Calculated properties

* SiH3CH3/C54-TiSi2(111) (Si termination, I precoverage 5.9 nm⁻²), 1.36 nm² of surface per periodic cell: optB88-vdW//rev-vdW-DF2 (remark: the same calculation in rev-vdW-DF2 missed its lab check on clean surfaces; the layer has a lower arrangement that the search missed) adsorption energy (negative if bound) -0.44 eV
* the second transition state in the aqueous cleavage of the Si-O bond of Si(CH3)(OH)2-OSiH3 (a cluster model of a low-k organosilicate) by OH⁻, 6 further explicit waters, etchant at 1 mol/L, associative path; at this point: Si-O breaks: ωB97M-V/SMD//B3LYP-D4 Si-O Wiberg bond order (bond to the leaving group) 0.26, intrinsic atomic orbital charge on the central Si 1.78 e, intrinsic atomic orbital charge on the leaving O -1.03 e
* surface reaction Rh(CH2CHCH2)(CO)2_ads → Rh(CH2CHCH)(CO)2_ads + H_ads on Rh(111) with 7.9 × 10¹⁴ cm⁻² of preadsorbed O, 1.01 nm² of surface per periodic cell: harmonic transition-state theory on r2SCAN+rVV10//rev-vdW-DF2 (remark: the same calculation in rev-vdW-DF2 missed its lab check on clean surfaces' barriers; the barrier may be too high, as the path starts above the reactants' lowest state; the layer rearranges into a higher form than its reference, and a lower one may exist; the search may have missed a lower arrangement of the layer; the slab's lower magnetic state isn't used; may be too fast, as any rise to the separated fragments isn't counted) log10 of the reaction probability per collision from the gas (300 °C, if the layer doesn't block it) 0.0
* bare θ-TaN(0001), ending in Ta, surface Ta atom (bonded to 3 N, and to O of the adsorbate; level with the adsorbate-free surface's top heavy atom; one of 2 alike) beside reacted HCOOH (split into CH2O (on Ta) and O (on Ta)), adsorbate coverage of 1.12 per nm²: RPBE ΔSCF on r2SCAN+rVV10 geometries (remark: its lab check passed, but had no case like this; the surface is metastable, as it has a lower form; other products may be lower) core-level Ta 4f7/2 binding-energy shift (relative to the substrate's own line) -0.45 eV
* added Ir atom in a-GeSe, charge state 0, averaged over cells: HSE06 on r2SCAN geometries (remark: not checked against measurements; a learned potential made the glass; charge or spin leaves the guest in some cells; an electronic state is unsure; a saddle is unconfirmed; a lower path may be missing) barrier to migrate 10 Å from its lowest site 2.73 eV
* gaseous BCl3(thf), name: trichloro(tetrahydrofuran)boron: G0W0@ωB97X-D3(BJ)//ωB97X-D3(BJ) binding energy of occupied level 7 (counted from the highest, with levels of like energy grouped) 13.3 eV, binding energy of occupied level 8 (counted from the highest, with levels of like energy grouped) 13.6 eV, binding energy of occupied level 9 (counted from the highest, with levels of like energy grouped) 14.0 eV, binding energy of occupied level 10 (counted from the highest, with levels of like energy grouped) 14.9 eV, binding energy of occupied level 11 (counted from the highest, with levels of like energy grouped) 15.7 eV, binding energy of occupied level 12 (counted from the highest, with levels of like energy grouped) 16.3 eV
* OH adsorbed on Al/Rh-terminated RhAl(110) precovered with 8.9 O per nm², 1.01 nm² cell: rev-vdW-DF2 (remark: the surface itself rearranges; may include a further rebuilding of the surface) shortest bond from adsorbate O to surface Al 1.70 Å, O-H bond length within the adsorbate 0.96 Å
* an O vacancy with added 2 H near the interface of SiO2 on the polar faces of GaN, 1.4 Å into the amorphous SiO2 from interface 2, the N face, (000-1), of GaN against SiO2: TASK (remark: one site in one model; the passivant doesn't stay bonded at the defect; a nearby site is lower; a lower state of another sort isn't counted; includes a wider rearrangement of the stack; the same calculation in HSE06 missed its lab check) transition level above valence band of GaN (+4/+2) 0.74 eV
* TiN in Fm-3m, ordered F-for-N substitution (1 per 8 N sites), neutral Ti8N7F cell of symmetry Fm-3m, in tension along [100], other stresses relaxed: DFT (r2SCAN) transverse strain (perpendicular to the load and to [010], at 15% tensile strain) -2.5 %, transverse strain (perpendicular to the load and to [010], at 17.5% tensile strain) -2.9 %
* monoclinic (P21/c) HfO2 with Mg on 3.12% of the cation sites and Ta on 6.25% of the cation sites, stress-free, one quasi-random Hf29Ta2MgO64 cell: DFT-PBEsol (remark: not checked against measurements) mean optical permittivity 4.99
* monoclinic InGaZnO4 in P2/m, Li substitutional on Zn neighboring a Zn-on-Ga antisite, Ga and Zn ordered in rows, charge +1, spin 3/2, about C1 symmetry, nucleus: O with 1 Ga at 1.92 Å, 1 Li at 2.00 Å and 1 Zn at 2.05 Å, 3.34 Å from the atom with the most spin: hybrid DFT (HSE06) net p spin on the atom (in its PAW sphere) 0.669 electrons
* amorphous Ga-Zn-O with Ga:Zn = 5:1, Ga atom (neighbours O at 1.84, 1.84 and 1.94 Å; H at 1.54 Å; nearest metal Ga at 2.96 Å; 1.54 Å from the defect) at an O vacancy holding one H (charge -1; as H on metal; the missing O was bonded to 3 Ga; nearest metals Ga at 1.8 Å, Ga at 1.8 Å, Ga at 1.9 Å, Zn at 3.6 Å and Ga at 3.6 Å): LAK ΔSCF on r2SCAN geometries (remark: not checked against measurements; a learned potential made the glass; metals trap two of the electrons; without the cell's charged background, about 0.2 eV higher per unit of positive charge) core-level Ga 2p binding-energy shift (relative to its element's mean in the defect-free film) -0.46 eV
* surface step Ru(acac)2(CO)2* → Ru(acac)2(CO)* + CO* on a slab of Ru(0001) carrying 7.5 preadsorbed O atoms per nm², 1.59 nm² cell, acac: acetylacetonate: harmonic transition-state theory on r2SCAN+rVV10//rev-vdW-DF2 (remark: the same calculation in rev-vdW-DF2 missed its lab check on clean surfaces' barriers; may be too fast, as any rise to the separated fragments isn't counted) log10 of the forward rate constant in s⁻¹ (200 °C) 8.3, log10 of the forward rate constant in s⁻¹ (300 °C) 9.1, log10 of the forward rate constant in s⁻¹ (400 °C) 9.6
* Y at the Σ5 (210)[001] symmetric tilt grain boundary in bcc Mo, one solute atom per 0.89 nm²: DFT (r2SCAN) (remark: only its sign was checked against measurements) Rice-Wang change in the work of separation per solute atom (negative if embrittling) (solute left where the cleavage finds it) -0.93 eV, change in the work of separation per area (solute left where the cleavage finds it) -0.17 J/m²
* gaseous GaCl2(iPr-amd), name: dichloro(N,N'-diisopropylacetamidinato)gallium: G0W0@ωB97X-D3(BJ)//ωB97X-D3(BJ) binding energy of occupied level 1 (counted from the highest, with levels of like energy grouped) 8.6 eV
* Mo3Al in Pm-3n, Mn on Mo's site: DFT (r2SCAN) Bader charge of Mn 0.04 e, magnetic moment of Mn 2.82 μB, relaxation volume -1.8 Å³, shortest Mn-Mo distance 2.48 Å, shortest Mn-Al distance 2.73 Å
* bare amorphous Al2O3, Ti atom (bonded to 4 Cl, and to 2 O of the surface) of intact adsorbed TiCl4, coverage 0.90 per nm²: PBEsol ΔSCF on r2SCAN+rVV10 geometries (remark: not checked against measurements; one small patch, and a learned potential made the glass; at best metastable, as a reacted form is lower; less sure, as electrons probably drifted into a level that the hole pulls down; less sure for a transition metal in a compound) core-level Ti 2p3/2 binding-energy shift (relative to Ti bonded to 4 Cl in gaseous TiCl4) -0.90 eV
* bare (100)-oriented copper surface, C atom (bonded to 2 O and C) of intact adsorbed acetic acid, adsorbate coverage of 0.99 per nm²: r2SCAN on r2SCAN+rVV10 geometries Bader charge of C (ground state) 1.58 e, Bader charge of C (with the core hole, counting its charge) 0.35 e, adsorbate's gain of Bader electrons with the core hole (which overstates the charge transfer) 0.96
* the aqueous cleavage of the Si-N bond of SiF3-N(CH3)2 (a cluster model of SiCN) by water, 3 further explicit waters, in pure water, an alternative to the lowest path found, associative path: r2SCAN-D4/SMD//B3LYP-D4 (remark: this method missed its lab check; a structure keeps a stray imaginary mode; ωB97M-V's Si-N barriers are far below those from measured etch rates) Gibbs energy barrier at 25 °C (largest rise from the reactants or any minimum reached first) 50.0 kJ/mol
* perovskite-phase SrHfO3 with 2 bismuth substituted for strontium and 1 strontium vacancy for every 8 formula units, lowest-energy configuration found, zero stress, space group Pm, pseudocubic axes with a ≤ b ≤ c: DFT (LDA) (remark: not checked against measurements; the cell is polar, so this may be a frozen ferroelectric's response; includes local shifts around the defects) ionic polarization from formal charges 9.3 μC/cm²
* HfZrO4 in Pc, C substitutional on O neighboring a Ga substitutional on Hf, ordered alloy, ground-state structure in each charge state: hybrid DFT (HSE06) (remark: not checked against measurements) change in formation energy at a hydrostatic volume change of -1.5% (charge +1, Fermi level at the valence band top) 67 meV, change in formation energy at a hydrostatic volume change of +1.5% (charge +1, Fermi level at the valence band top) -84 meV, change in formation energy at -2% biaxial strain in the (001) plane (charge +1, Fermi level at the valence band top) -105 meV, change in formation energy at +2% biaxial strain in the (001) plane (charge +1, Fermi level at the valence band top) -8 meV, change in formation energy at -1% strain under uniaxial stress along [100] (charge +1, Fermi level at the valence band top) 22 meV, change in formation energy at +1% strain under uniaxial stress along [100] (charge +1, Fermi level at the valence band top) -36 meV
* hydroxylated α-cristobalite SiO2(101) (single silanols, 4.9 OH/nm²), O atom (in C4H13N2O3Si; bonded to O and C) of the adsorbed product of the step O-SiH(NMe2)2* + O3 → O-SiH(NMe2)(NMeCH2-OOOH)* (earlier: SiH(NMe2)3 binds at O-H and loses NMe2 as HNMe2), adsorbate coverage of 0.61 per nm²: HSE06 ΔSCF on r2SCAN+rVV10 geometries (remark: not checked against measurements; the product may have lower forms; less sure, as electrons probably drifted into a level that the hole pulls down) core-level O 1s binding-energy shift (relative to O bonded to O in gaseous O3) -2.68 eV
* GaN, Sn substitutional on Ga neighboring the F interstitial, charge 0, Cs symmetry, local vibrational mode: the highest of 6, mostly of atoms other than the defect's F: DFT (r2SCAN) share of the mode's kinetic energy (on an N 2.29 Å from the defect's F) 0.46, share of the mode's kinetic energy (on an N 2.30 Å from the defect's F) 0.36, share of the mode's kinetic energy (on the defect's F) 0.06, share of the mode's kinetic energy (on an N 2.35 Å from the defect's F) 0.04
* Si-Si bond oxidation in an aqueous medium with HO2⁻ as the oxidant (silicon represented by a SiH(SiH3)2-SiH3 cluster), non-concerted oxidation, 1 mol dm⁻³ etchant, no further explicit water molecules: PBE0-D3(BJ)/SMD//B3LYP-D4 (remark: this method missed its lab check; with so few waters the separated reactants lie too high, so the etchant seems too reactive) Gibbs energy of the reactant complex relative to the separated reactants (25 °C) 23.7 kJ/mol, Gibbs energy of the intermediate relative to the separated reactants (adduct, 25 °C) -7.5 kJ/mol, Gibbs energy of the second transition state relative to the separated reactants (Si-O forms, Si-Si breaks and O-O breaks, 25 °C) 9.7 kJ/mol, Gibbs energy of the product complex relative to the separated reactants (25 °C) -479.2 kJ/mol